Simulation summary

r2SCAN+rVV10 run on Ag4GeTe4 in Cmcm finished: electrons per atom (filled shells, Ag 4d) = 9.9, band centre from the Fermi level (filled shells, Ag 4d) = -4.42 eV, electrons per atom (filled shells, Ge 4s) = 1.5, band centre from the Fermi level (filled shells, Ge 4s) = -9.75 eV, electrons per atom (filled shells, Ge 4p) = 2.4, electrons per atom (filled shells, Te 5s) = 1.8
DFT-r2SCAN run on Gd5Pd2O12 in C2/m finished: electrons per atom (filled shells, Gd 5d) = 1.2, band centre from the Fermi level (filled shells, Gd 5d) = -2.38 eV, electrons per atom (filled shells, Gd 4f) = 7.1, band centre from the Fermi level (filled shells, Gd 4f) = -2.28 eV, electrons per atom (filled shells, Pd 4d) = 7.8, band centre from the Fermi level (filled shells, Pd 4d) = -4.01 eV
DFT-r2SCAN run on ordered ScIn0.5Al0.5 in Pmmm finished: electrons per atom (filled shells, Sc 3d) = 1.9, band centre from the Fermi level (filled shells, Sc 3d) = -1.53 eV, electrons per atom (filled shells, In 5s) = 1.1, band centre from the Fermi level (filled shells, In 5s) = -6.07 eV, electrons per atom (filled shells, In 5p) = 2.5, band centre from the Fermi level (filled shells, In 5p) = -2.61 eV
DFT-r2SCAN run on TiTaRhIr in I-4m2 finished: electrons per atom (filled shells, Ir 5d) = 7.9, band centre from the Fermi level (filled shells, Ir 5d) = -3.60 eV
DFT-r2SCAN run on Eu5Ru2O12 in C2/m finished: electrons per atom (filled shells, Eu 5d) = 1.1, band centre from the valence band top (filled shells, Eu 5d) = -3.03 eV, electrons per atom (filled shells, Eu 4f) = 6.2, band centre from the valence band top (filled shells, Eu 4f) = -1.11 eV, electrons per atom (filled shells, Ru 4d) = 5.7, band centre from the valence band top (filled shells, Ru 4d) = -3.95 eV
DFT-r2SCAN run on TaRhPdPt in I-4m2 finished: electrons per atom (filled shells, Pt 5d) = 8.8, band centre from the Fermi level (filled shells, Pt 5d) = -3.87 eV
DFT-r2SCAN run on Ti8C3ON3 in R-3m finished: electrons per atom (filled shells, N 2p) = 4.2, band centre from the Fermi level (filled shells, N 2p) = -5.25 eV
r2SCAN+U+rVV10 run on NH4Fe(SO4)2 in R3 finished: electrons per atom (filled shells, N 2p) = 4.2, band centre from the valence band top (filled shells, N 2p) = -6.49 eV, electrons per atom (filled shells, H 1s) = 0.5, band centre from the valence band top (filled shells, H 1s) = -6.61 eV, electrons per atom (filled shells, Fe 3d) = 5.6, band centre from the valence band top (filled shells, Fe 3d) = -5.84 eV
DFT-r2SCAN run on LaRhPtSb2 in P4/nmm finished: electrons per atom (filled shells, Rh 4d) = 8.4, band centre from the Fermi level (filled shells, Rh 4d) = -2.60 eV, electrons per atom (filled shells, Sb 5s) = 1.6, band centre from the Fermi level (filled shells, Sb 5s) = -10.11 eV, electrons per atom (filled shells, Sb 5p) = 3.3, band centre from the Fermi level (filled shells, Sb 5p) = -4.03 eV
DFT-r2SCAN run on Zr2AuC in Cmcm finished: electrons per atom (filled shells, Zr 4d) = 2.9, band centre from the Fermi level (filled shells, Zr 4d) = -2.56 eV, electrons per atom (filled shells, Au 5d) = 9.6, band centre from the Fermi level (filled shells, Au 5d) = -4.85 eV, electrons per atom (filled shells, C 2p) = 3.3, band centre from the Fermi level (filled shells, C 2p) = -3.06 eV
DFT-r2SCAN run on ScTi5Ir6 in Immm finished: electrons per atom (filled shells, Sc 3d) = 2.0, band centre from the Fermi level (filled shells, Sc 3d) = -2.68 eV, electrons per atom (filled shells, Ti 3d) = 2.8, band centre from the Fermi level (filled shells, Ti 3d) = -2.88 eV, electrons per atom (filled shells, Ir 5d) = 8.0, band centre from the Fermi level (filled shells, Ir 5d) = -3.53 eV
r2SCAN+rVV10 run on Ga2SbSe4 in P4/nnc finished: electrons per atom (filled shells, Ga 4s) = 1.0, band centre from the valence band top (filled shells, Ga 4s) = -7.00 eV, electrons per atom (filled shells, Ga 4p) = 1.7, electrons per atom (filled shells, Sb 5s) = 1.9, band centre from the valence band top (filled shells, Sb 5s) = -7.95 eV, electrons per atom (filled shells, Sb 5p) = 2.6
DFT-r2SCAN run on Co2RuInC in P4/mmm finished: electrons per atom (filled shells, Co 3d) = 7.7, band centre from the Fermi level (filled shells, Co 3d) = -2.31 eV, electrons per atom (filled shells, Ru 4d) = 7.2, band centre from the Fermi level (filled shells, Ru 4d) = -2.93 eV, electrons per atom (filled shells, In 5s) = 1.1, band centre from the Fermi level (filled shells, In 5s) = -7.18 eV
DFT-r2SCAN run on CsEu(SeO4)2 in R-3 finished: electrons per atom (filled shells, Cs 5p) = 6.0, band centre from the valence band top (filled shells, Cs 5p) = -5.37 eV, electrons per atom (filled shells, Eu 5d) = 1.1, band centre from the valence band top (filled shells, Eu 5d) = -3.21 eV, electrons per atom (filled shells, Eu 4f) = 6.2, band centre from the valence band top (filled shells, Eu 4f) = -0.74 eV
DFT-r2SCAN run on SrPbCdO2Cl2 in Cm finished: electrons per atom (filled shells, Pb 6s) = 1.8, band centre from the valence band top (filled shells, Pb 6s) = -5.55 eV, electrons per atom (filled shells, Pb 6p) = 1.1, band centre from the valence band top (filled shells, Pb 6p) = -2.36 eV, electrons per atom (filled shells, Cd 4d) = 9.9, band centre from the valence band top (filled shells, Cd 4d) = -7.17 eV
r2SCAN+rVV10 run on Mn2Se3 in R-3m finished: electrons per atom (filled shells, Mn 3d) = 5.3, band centre from the Fermi level (filled shells, Mn 3d) = -3.65 eV, electrons per atom (filled shells, Se 4p) = 4.7, band centre from the Fermi level (filled shells, Se 4p) = -3.29 eV